Calculated properties

SevenNet-0 (machine-learned potential) gives Ba2RhPdSn4 in Amm2 (+3% biaxial strain in the (100) plane, other dimensions held) (remark: doubtful: it relaxed to a cell whose proportions differ from the given one's by over 8%) an E(ε) − E(0) of 11.41 meV atom⁻¹ and a direction-averaged in-plane stress σ_ip (positive for tension) of 2.012 GPa.
BEEF-vdW gives Mn3P in I-4 (remark: doubtful) an average DOS within approximately ±0.4 eV of the Fermi level of 1.112 states/eV per atom, a DOS spin polarization near E_F of -5.99 % and a maximum local spin moment of 1.146 μB.